DFT results

formula, symmetry, functional, result
Mg3TiAu4, Pmmm, DFT (r2SCAN), second-order elastic constant C11 127 GPa; second-order elastic constant C12 89.1 GPa; second-order elastic constant C13 88.1 GPa; second-order elastic constant C22 131 GPa; second-order elastic constant C23 90.3 GPa; second-order elastic constant C33 132 GPa
Ni2GeSi, Pmn21, DFT (r2SCAN), second-order elastic constant C44 129 GPa; second-order elastic constant C55 98.1 GPa; second-order elastic constant C66 126 GPa
LaPdPt, Imma, DFT (r2SCAN), second-order elastic constant C44 57.8 GPa; second-order elastic constant C55 51.9 GPa; second-order elastic constant C66 33.3 GPa
Ba3Zn2Sn2, C2/m, DFT (r2SCAN), second-order elastic constant C46 -3.0 GPa
CuMnV₄O₁₂, C2, r2SCAN+U, second-order elastic constant C11 119 GPa; second-order elastic constant C12 49.8 GPa; second-order elastic constant C13 43.6 GPa; second-order elastic constant C22 89.8 GPa; second-order elastic constant C23 39.7 GPa; second-order elastic constant C33 109 GPa
VCo₈, I4/mmm, DFT (r2SCAN), second-order elastic constant C11 387 GPa; second-order elastic constant C12 48.2 GPa; second-order elastic constant C13 158 GPa; second-order elastic constant C33 275 GPa; second-order elastic constant C44 163 GPa; second-order elastic constant C66 59.9 GPa
Sc₆GeAs₂S₃, C2/m, DFT (r2SCAN), second-order elastic constant C11 201 GPa; second-order elastic constant C12 38.6 GPa; second-order elastic constant C13 37.5 GPa; second-order elastic constant C22 174 GPa; second-order elastic constant C23 69.2 GPa; second-order elastic constant C33 173 GPa
tetracalcium trialuminate sulfate, I-4, DFT (r2SCAN), second-order elastic constant C16 -0.7 GPa
YNi₂SbO₆, R3, r2SCAN+U, second-order elastic constant C11 282 GPa; second-order elastic constant C12 140 GPa; second-order elastic constant C13 115 GPa; second-order elastic constant C33 241 GPa; second-order elastic constant C44 87.9 GPa; second-order elastic constant C14 -5.7 GPa
Y₂Ru₃Al, P6₃/mmc, DFT (r2SCAN), second-order elastic constant C11 224 GPa; second-order elastic constant C12 128 GPa; second-order elastic constant C13 89.0 GPa; second-order elastic constant C33 217 GPa; second-order elastic constant C44 31.1 GPa
Ru₅IrGa₆, Immm, DFT (r2SCAN), second-order elastic constant C11 375 GPa; second-order elastic constant C12 176 GPa; second-order elastic constant C13 139 GPa; second-order elastic constant C22 338 GPa; second-order elastic constant C23 177 GPa; second-order elastic constant C33 374 GPa
Ca₅Co₃Si₄O₁₆, P-1, r2SCAN+U, second-order elastic constant C44 46.9 GPa; second-order elastic constant C55 59.0 GPa; second-order elastic constant C66 56.8 GPa; second-order elastic constant C14 -1.8 GPa; second-order elastic constant C15 1.2 GPa; second-order elastic constant C16 -2.3 GPa